{"formula": "TiGeO4", "sg": "P21/c", "case": "-1.5% [100] uniaxial strain", "xc": "PBEsol", "softest optical mode frequency at q = 0 (negative if unstable) [cm⁻¹]": 55.03, "mean electronic dielectric constant ε∞": 6.203, "orientationally averaged refractive index in the long-wavelength limit": 2.491}